First-principles data

According to AM05, Ca3Zr2TiN6 [C2/m] (remark: doubtful: the gap is so narrow that the bands may be inverted) has a hole eff. mass (directional harmonic avg.) of 0.373 m0.
According to SCAN, Ca3Se2Te [P-3m1] has a hole eff. mass (directional harmonic avg.) of 0.451 m0.
According to WC, K$_{3}$RbCl$_{4}$F$_{4}$ [Amm2] (remark: doubtful) has a hole eff. mass (directional harmonic avg.) of 3.325 m0.
According to rMGGAC, SrIrO$_{6}$I [P312] (remark: doubtful) has a hole eff. mass (directional harmonic avg.) of 3.190 m0.
According to rVV10, GaAlSe$_{3}$ [Cmc2$_{1}$] has a hole eff. mass (directional harmonic avg.) of 0.407 m0, a modulus of rigidity (Hill average) of 18.00 GPa, a Hill-averaged Young's modulus of 46.65 GPa and a Poisson's ratio (Hill) of 0.296.
At the PBEsol level, Ca$_{2}$SnSe$_{2}$S$_{2}$ [Pbam] (remark: doubtful: the gap is so narrow that the bands may be inverted) shows a hole eff. mass (directional harmonic avg.) of 0.477 m0.
According to r²SCAN+SOC, Pb$_{3}$Zn$_{2}$STe$_{4}$ [Cm] has a hole eff. mass (directional harmonic avg.) of 0.635 m0.
At the SCAN+rVV10 level, KNaCdTe$_{2}$ [I$\bar{4}$m2] shows a hole eff. mass (directional harmonic avg.) of 0.500 m0.
At the r²SCAN level, CaAl$_{2}$S$_{4}$ [I422] shows a hole eff. mass (directional harmonic avg.) of 1.146 m0.
According to LDA, PbBi$_{2}$S$_{4}$ [R$\bar{3}$m] has a hole eff. mass (directional harmonic avg.) of 0.255 m0, a modulus of rigidity (Hill average) of 31.03 GPa, a Hill-averaged Young's modulus of 77.14 GPa, a C11 of 108.1 GPa and a C12 of 31.03 GPa.
At the PBEsol level, YCO$_{3}$F [P$\bar{6}$2m] shows a hole eff. mass (directional harmonic avg.) of 1.986 m0 and a highest Gamma-point phonon wavenumber of the calculated cell of 1484 cm^-1.
At the LDA level, Al$_{4}$AsSb$_{3}$ [Pmm2] (remark: doubtful) shows a hole eff. mass (directional harmonic avg.) of 0.173 m0.
According to PBEsol, Mg$_{2}$SnGeO$_{6}$ [C2/m] (remark: doubtful) has a hole eff. mass (directional harmonic avg.) of 1.957 m0.
According to r²SCAN, CuMgZnAlTe$_{4}$ [I$\bar{4}$] has a hole eff. mass (directional harmonic avg.) of 0.410 m0, a highest Gamma-point phonon wavenumber of the calculated cell of 300.5 cm^-1 and a mixing energy relative to CuZn$_{2}$AlTe$_{4}$ and CuMg$_{2}$AlTe$_{4}$ in the I$\bar{4}$2m structure of 3.001 meV atom⁻¹.
According to TASK, KB$_{2}$BiO$_{6}$ [R$\bar{3}$] (remark: doubtful) has a hole eff. mass (directional harmonic avg.) of 4.205 m0.
At the HSE06 level, Ge$_{5}$SSe$_{2}$Te$_{2}$ [Cm] (remark: doubtful) shows a hole eff. mass (directional harmonic avg.) of 0.260 m0.
According to LDA, K$_{4}$Ca$_{2}$Cd$_{2}$BiSb$_{3}$ [Fmm2] (remark: doubtful) has a hole eff. mass (directional harmonic avg.) of 0.609 m0.
At the PBEsol level, CuInGa$_{4}$Se$_{8}$ [P$\bar{4}$2m] (remark: doubtful) shows a hole eff. mass (directional harmonic avg.) of 0.969 m0.
According to PBEsol, LaBiO$_{2}$S [P2$_{1}$/m] (remark: doubtful) has a hole eff. mass (directional harmonic avg.) of 1.310 m0.
At the BEEF-vdW level, F8KRbSb2 [C2, #5] (remark: doubtful) shows a hole eff. mass (directional harmonic avg.) of 5.650 m0.
At the vdW-DF-cx level, Be$_{2}$SnSiAs$_{4}$ [I$\bar{4}$] shows a hole eff. mass (directional harmonic avg.) of 0.184 m0.
At the r²SCAN level, YLu$_{3}$O$_{8}$ [Cm] (remark: doubtful) shows a hole eff. mass (directional harmonic avg.) of 2.091 m0.
According to LDA, CuC$_{2}$N$_{3}$ [Cmcm] (remark: doubtful) has a hole eff. mass (directional harmonic avg.) of 1.058 m0.
At the rev-vdW-DF2 level, IrTeCl [P3m1] shows a hole eff. mass (directional harmonic avg.) of 0.873 m0, a modulus of rigidity (Hill average) of 21.14 GPa, a Hill-averaged Young's modulus of 53.69 GPa, a C11 of 119.4 GPa and a C12 of 41.98 GPa.